MgV₂Rh₃(110) surface (P4/mmm, tetragonal), 8.0-Å-thick slab
functional: HSE12
work function φ: 4.5 eV

BaGa4O7 (Pmn21), Cd substituting for Ga (site 1 of 2), 1 in 16
functional: TM
remark: doubtful: it includes the strain energy of another functional's geometry
substitution energy E_sub: 4.5 eV

PtOF₂, point defect Se_{F} (2-fold site) in a sheet, substituted fraction x = 1/16
functional: r2SCAN+D3(BJ)-ATM
substitution energy E_sub: 2.0 eV

Mg₂ScZn (F4̄3m, cubic), point defect Sc_{Mg}⁰ (next to 4 Mg and 4 Zn), 32 atoms/cell
functional: r2SCAN meta-GGA
D(E) averaged from about 0.4 eV below to about 0.4 eV above EF: 0.449 states/eV per atom

Ag₂In₂SO₃ (Pm, monoclinic)
functional: PBEsol+D3
calculated E_gap (HOMO-LUMO): 0.000 eV

InGa3N2As2 (P3m1), (11-20) surface, 5.4 Å film
functional: DFT (PBEsol)
remark: doubtful: the cells may differ in a second way, such as a distortion that only some of them made, so their differences needn't come from the stated change
surface energy: 0.3 J m⁻²

Pt5Al3 (Pbam)
functional: mTASK
D(E) averaged from about 0.4 eV below to about 0.4 eV above EF: 0.254 states/eV per atom

PdGaAl (I4mm, tetragonal)
functional: DFT (PBEsol)
bulk modulus K: 132 GPa

In₅As₂Sb₃ (C2/m, monoclinic), point defect Sb_{In}⁰ (site 3 of 3), 30 atoms/cell
functional: HSE06 hybrid DFT
D(E) averaged from about 0.4 eV below to about 0.4 eV above EF: 0.416 states/eV per atom

BaSr₃O₈ (Immm, orthorhombic)
functional: r2SCAN meta-GGA
me*: 0.61 m₀

tetragonal SiS2 (I-42d), V substituting for Si, 1 in 8
functional: r2SCAN+rVV10
net magnetic moment of the simulation cell (spin only): 1 Bohr magnetons
highest spin magnetic moment among all atomic sites: 0.977 Bohr magnetons

Ca₂Ag₄Zn₃Al (C222, orthorhombic), point defect Cd_{Zn} (8-fold site), substituted fraction x = 1/9
functional: DFT (PBEsol)
substitution energy E_sub: 0.1 eV

Sc6ZnAl5 (Cmmm)
functional: r2SCAN meta-GGA
D(E) averaged from about 0.4 eV below to about 0.4 eV above EF: 0.462 states/eV per atom

Ti₃WZn₂ (P4/mmm, tetragonal), point defect Hg_{Zn}, substituted fraction x = 1/8
functional: PET-MAD-S 1.6 (machine-learned potential)
substitution energy E_sub: 0.4 eV

Ti₃Ru₄Al(100) surface (I4/mmm, tetragonal), 6.4-Å-thick slab
functional: DFT (PBEsol)
work function φ: 4.7 eV

YTiSi₂O₇ (C2, monoclinic), point defect Va_{O}⁰ (site 4 of 4), 33 atoms/cell
functional: r2SCAN+D3(BJ)
calculated E_gap (HOMO-LUMO): 0.906 eV

C15 TaCo₂, point defect Ru_{Ta}, substituted fraction x = 1/8
functional: mBEEF
D(E) averaged from about 0.4 eV below to about 0.4 eV above EF: 1.059 states/eV per atom
electron spin polarization in an energy window around EF: -8.15 %
net magnetic moment of the simulation cell (spin only): 21.74 Bohr magnetons
highest spin magnetic moment among all atomic sites: 1.505 Bohr magnetons

BaMgCdPAs (Cmc2₁, orthorhombic)
functional: PET-MAD-S 1.6 (machine-learned potential)
mean atomic volume: 25 A^3/atom

CuRe₂Co₃Si₃ (Amm2, orthorhombic)
functional: MACE-MPA-0 (machine-learned potential)
remark: doubtful: it relaxed to a cell whose proportions differ from the given one's by over 8%
mean atomic volume: 12 A^3/atom

Ga₃AlSb₄ (Amm2, orthorhombic)
functional: DFT (PBEsol)
calculated electronic band gap: 0.2 eV

BaTiAs₂O₈ (P3̄, trigonal), point defect Va_{As}⁰, 36 atoms/cell
functional: r2SCAN meta-GGA
average outward breathing displacement of the defect's nearest neighbours: -0.415 angstrom
largest host-atom relaxation distance: 1.673 angstrom

BaLaNiRuO₆ (I4̄, tetragonal)
functional: DFT (PBEsol)
D(E) averaged from about 0.2 eV below to about 0.2 eV above EF: 0.239 states/eV per atom
electron spin polarization in an energy window around EF: 68.91 %
highest spin magnetic moment among all atomic sites: 1.615 Bohr magnetons

Ti₃Rh₂NiGaAl₂ (Amm2, orthorhombic), point defect Va_{Rh}⁰, 27 atoms/cell
functional: r2SCAN meta-GGA
D(E) averaged from about 0.4 eV below to about 0.4 eV above EF: 0.605 states/eV per atom

MgAu₂Bi(110) surface (P4/mmm, tetragonal), 12.1-Å-thick slab
functional: DFT (PBEsol)
work function φ: 4.2 eV